The (100) surface of La<sub>4</sub>Si<sub>4</sub>O<sub>13</sub> [P-1] was studied in r2SCAN, where its E<sub>vac</sub> − E<sub>VBM</sub> equals 5.37 eV.
Within r2SCAN, the (101) surface of AgTaO<sub>3</sub> (silver tantalate) [Pnma] is found to have an E<sub>vac</sub> − E<sub>VBM</sub> of 5.15 eV.